InSbTe3, sheet | DFT (PBE) | mean distance to the nearest neighbour: 2.994 Å | height between the outermost atoms: 7.303 Å | lattice constant a: 4.291 Å | lattice constant b: 7.422 Å | mean distance from the In site to its 6 nearest neighbours: 3.062 Å
hexagonal Pd2Ge (space group P63/mmc), on the lattice of Pd2Si | r2SCAN meta-GGA | mean distance to the nearest neighbour: 2.532 Å | mean distance from the Ge site to its 3 nearest neighbours: 2.403 Å
Cu2Ga2S3Se (space group C2), on the lattice of Cu2In2S3Se | DFT (PBEsol) | mean distance to the nearest neighbour: 2.387 Å | mean distance from the Ga site to its 4 nearest neighbours: 2.424 Å
LaBiGa2O6 (space group P-3m1), on the lattice of LaBiAl2O6 | DFT (PBEsol) | mean distance to the nearest neighbour: 1.989 Å | mean distance from the Ga site to its 2 nearest neighbours: 1.840 Å
monoclinic SnSi2O6 (space group C2), on the lattice of GeSi2O6 | DFT (PBE) | mean distance to the nearest neighbour: 1.665 Å | mean distance from the Sn site to its 4 nearest neighbours: 1.946 Å
trigonal Ga2Al2N3As (space group P3m1), +2% uniaxial strain along [11-20], other dimensions held | DFT (PBE) | mean distance to the nearest neighbour: 2.019 Å | shortest distance from Ga to its first shell of neighbours: 1.992 Å | longest distance from Ga to its first shell of neighbours: 2.029 Å
orthorhombic MnFe2Pt2Ni7 (space group Pmmm), +2% uniaxial strain along [001], other dimensions held | DFT (PBE) | mean distance to the nearest neighbour: 2.555 Å | shortest distance from Ni to its first shell of neighbours: 2.525 Å | longest distance from Ni to its first shell of neighbours: 2.680 Å
monoclinic InBN2 (space group Cm), +3% uniaxial strain along [010], other dimensions held | r2SCAN meta-GGA | mean distance to the nearest neighbour: 1.661 Å | shortest distance from N to its first shell of neighbours: 1.471 Å | longest distance from N to its first shell of neighbours: 1.572 Å